Calculated properties

crystal & space group & system & functional & remark & result \\
\hline
beta-Si₃N₄ & - & substitutional Ag on the Si site, charge -1, spin 1, about Cs symmetry, nucleus: Si with 4 N at 1.69 to 1.74 Å, 3.19 Å from the atom with the most spin, mean of 2 alike & PBEsol on HSE06 geometries & the isotropic part lacks core polarization & isotropic ²⁹Si hyperfine coupling a 4.74 MHz; axial ²⁹Si hyperfine coupling b (A∥ = a + 2b) -0.69 MHz \\
five-coordinate site of α-AlF₃(01-12) & - & reaction Al(dmae)2* + F* → Al vacancy + AlF(dmae)2(g) (dmae = 2-dimethylaminoethoxide) at a top Al atom (originally bonded to 5 F), A = 1.92 nm² per surface cell & r2SCAN+rVV10 & not checked against measurements; a state may be metastable & desorption energy of the etch product 6.03 eV \\
rutile SnO2 & P42/mnm & N on O's site next to Ta on Sn's site, in its lowest form at each charge & HSE06 hybrid DFT & not checked against measurements & lowest principal value of the elastic dipole (positive if it expands the crystal) (charge 0) -1.8 eV; middle principal value of the elastic dipole (positive if it expands the crystal) (charge 0) -0.9 eV; highest principal value of the elastic dipole (positive if it expands the crystal) (charge 0) 1.9 eV \\
clean Cu(111) & - & C atom (bonded to 3 H and C) of intact adsorbed RuCpEt(CO)2, 1.14 nm⁻² coverage & r2SCAN ΔSCF on r2SCAN+rVV10 geometries & its lab check passed, but had no case like this & core-level C 1s binding energy (from the Fermi level, calibrated to one measured line) 284.35 eV \\